First-principles data

elementary step MoCl5* → MoCl4* + Cl* on Cl-covered Mo(110) with 5.3 preadsorbed Cl atoms per nm², surface cell area 1.12 nm² by harmonic transition-state theory on r2SCAN+rVV10//rev-vdW-DF2 (remark: the same calculation in rev-vdW-DF2 missed its lab check on clean surfaces' barriers; the layer rearranges into a higher form than its reference, and a lower one may exist; the barrier may be too low, as DFT didn't follow the whole path) => log10(sr) at 300 °C, with sr the reactive sticking coefficient without blocking by the layer 0.0
reaction Cu(hfac)(vtms)* → Cu(vtms)* + hfac* on Al-terminated θ-CuAl2(001) precovered with 21.9 Cu per nm², 1.83 nm² cell, hfac: hexafluoroacetylacetonate, vtms: vinyltrimethylsilane, SiC5H12 by harmonic transition-state theory on optB88-vdW//rev-vdW-DF2 (remark: the same calculation in rev-vdW-DF2 missed its lab check on clean surfaces' barriers; the saddle has no imaginary mode on a rigid slab; the surface itself rearranges; counts from the reactant's rearranged layer; the layer is metastable; may be too fast, as any rise to the separated fragments isn't counted) => base-10 logarithm of the reactive sticking coefficient at 300 °C 0.0
the reaction Si2H6* → SiH3SiH2* + H* on Si-terminated C54-TiSi2(111) precovered with 10.3 Cl per nm², 1.36 nm² cell by harmonic transition-state theory on r2SCAN+rVV10//rev-vdW-DF2 (remark: the same calculation in rev-vdW-DF2 missed its lab check on clean surfaces' barriers; the layer has a lower arrangement that the search missed; the barrier may be too high, as the path starts above the reactants' lowest state; the surface itself rearranges; counts from the reactant's rearranged layer; the top may be too high, as its layer is in a higher form than the reactant's; may include a further rebuilding of the surface) => log10(sr) at 300 °C, with sr the reactive sticking coefficient without blocking by the layer -15.4
elementary step RuO4* → RuO3* + O* on O-covered Ru(10-15) with 8.9 preadsorbed O atoms per nm², surface cell area 1.35 nm² by harmonic transition-state theory on r2SCAN+rVV10//rev-vdW-DF2 (remark: the same calculation in rev-vdW-DF2 missed its lab check on clean surfaces' barriers; the barrier may be too high, as the path starts above the reactants' lowest state; the layer rearranges into a higher form than its reference, and a lower one may exist; the search may have missed a lower arrangement of the layer; the saddle is mainly another motion than the bond's breaking; may be too fast, as any rise to the separated fragments isn't counted) => log10(sr) at 300 °C, with sr the reactive sticking coefficient without blocking by the layer 0.0
the reaction N2H4* → 2 NH2* on Rh(111) precovered with 4.0 Cl per nm², 1.01 nm² cell by harmonic transition-state theory on rev-vdW-DF2 (remark: this method missed its lab check on clean surfaces' barriers; any barrier to entering the layer is left out) => log10(sr) at 300 °C, with sr the reactive sticking coefficient without blocking by the layer 0.0
IrF6* dissociation to IrF5* + F* on Si/Ir(111) with 7.8 Si atoms/nm², surface cell area 1.03 nm² by harmonic transition-state theory on RPBE//rev-vdW-DF2 (remark: the surface itself rearranges; may be too fast, as any rise to the separated fragments isn't counted; further bonds break past the saddle) => base-10 logarithm of the reactive sticking coefficient at 300 °C 0.0
reaction Si3H8* → SiH3SiH2* + SiH3* on Mo/Si-terminated tetragonal MoSi2(110) by harmonic transition-state theory on RPBE//rev-vdW-DF2 (remark: it probably has a faster way to split) => base-10 logarithm of the reactive sticking coefficient at 300 °C 0.0